DFT results

LAK on r²SCAN geometries predicts that an O atom (of a hydroxyl; neighbours Zn at 1.99 Å (which has 4 O), Zn at 2.19 Å (5 O), In at 2.28 Å (6 O); H at 0.969 Å; 0.97 Å from the defect) at interstitial H (charge -1; as a hydroxyl; nearest metals Zn at 2.4 Å, Zn at 2.5 Å, In at 2.7 Å, Zn at 2.8 Å and Zn at 3.3 Å) in amorphous In-Ga-Zn-O (In:Ga:Zn = 1:1:2) (remark: such values missed their lab check; a learned potential made the glass; metals trap two of the electrons, and in HSE06 such forms are almost never as stable as charge +1; includes a lasting rearrangement of the glass) has a NQCC C_Q for ¹⁷O of -6.74 MHz and an electric-field-gradient (EFG) asymmetry η of 0.62.

rev-vdW-DF2 gives dissociation of adsorbed CN into C and N adatoms on the Si-terminated NiSi2(111) surface (remark: this method missed its lab check; the surface itself rearranges; a much lower path may exist) a barrier height from the adsorbed reactant to the transition state of 2.81 eV.

transition-state theory on optB88-vdW//r²SCAN+rVV10 gives the reaction Mo(NMe2)4 → Mo(NMe2)3* + NMe2* (with further changes of bonds; Mo(NMe2)4 = tetrakis(dimethylamido)molybdenum) on hydroxylated m-ZrO2(-111) with 4.5 bridging OH/nm² (A = 1.33 nm², P = 10 Pa) (remark: r2SCAN+rVV10 missed its lab check on sticking probabilities; a lower path may exist; includes a rearrangement of the surface; its electronic state is in doubt; other bonds change too; with estimated vibrations) a base-10 logarithm of the per-site net rate in s⁻¹ at 150 °C, assuming no competing reactions of -4.3, a base-10 logarithm of the per-site net rate in s⁻¹ at 250 °C, assuming no competing reactions of -4.6, a base-10 logarithm of the per-site net rate in s⁻¹ at 350 °C, assuming no competing reactions of -4.9 and a base-10 logarithm of the per-site net rate in s⁻¹ at 450 °C, assuming no competing reactions of -5.0.

CCSD(T)//ωB97X-D3(BJ) gives the gas-phase dissociative electron attachment e⁻ + Ta(NtBu) → Ta⁻ + NtBu (remark: not checked against measurements; an atom's spin-orbit lowering may be too small) a minimum energy thermochemically required for the reaction at 0 K of 5.94 eV.

GGA-PBEsol predicts that the Cl_Si defect in Ta2Si (I4/mcm) (remark: not checked against measurements) has an E_f − E_f,min for Cl sites, Ta-rich limit bounded by zero native defect formation energy of 0.00 eV, an E_f − E_f,min for Cl sites, Si-rich limit bounded by zero native defect formation energy of 2.72 eV and a formation energy relative to the most stable Cl site, at the midpoint of the chemical potential range of 0.00 eV.

HSE06 on r²SCAN+rVV10 geometries predicts that polar orthorhombic (Pca21) Hf0.5Zr0.5O2 with Sc on 6.25% of the cation sites and Ta on 6.25% of the cation sites (stress-free, one quasi-random Hf14Zr14Sc2Ta2O64 cell, uniform polarization reversal with oxygen crossing the cation planes, through Pbcm) has a computed bandgap (at the transition state) of 5.24 eV.

r²SCAN+rVV10 predicts that the etch step *ReCl4 + *Cl → ReCl5(g) (the Re is an adatom, and takes Cl from the terrace) on Re(0001) with 3.8 Cl/nm² on the terrace (1.05 nm² slab cell) (remark: not checked against measurements) has an E_rxn to the adsorbed product state of 0.51 eV.

rev-vdW-DF2 gives Rh(111) with subsurface interstitial O (6 O adatoms per cell (10.6 nm⁻²), the most weakly bound one moved to its preferred subsurface site no deeper than 2.15 Å while the rest remain adsorbed) a vibrational wavenumber of O in the frozen host (lowest of its three modes) of 510 cm⁻¹, a middle of three vibrational eigenfrequencies with only the O atom free to move of 578 cm⁻¹ and a highest of the three O normal-mode frequencies in a rigid host of 691 cm⁻¹.